Simulation summary

[B3LYP] karrooite (MgTi₂O₅) in Cmcm: calculated least direct gap = 4.79 eV [lab value: band gap = 3.6 eV (298 K)]
[revPBE+D3] orthorhombic I in Cmce (remark: of the electrons alone, at long wavelengths): refractive index = 3.86, birefringence = 3.38 [lab value: refractive index = 3.34 (at 1800 nm)]
[HSE06] defect chalcopyrite HgGa₂S₄: calculated least direct gap = 2.66 eV [lab value: smallest direct gap = 2.85 eV (single crystal, 300 K, approximate, onset of direct transitions, Schottky barrier photosensitivity spectrum)]
[optB86b-vdW] Ta₅Ge₃ in I4/mcm: volume = 16 Å³ per atom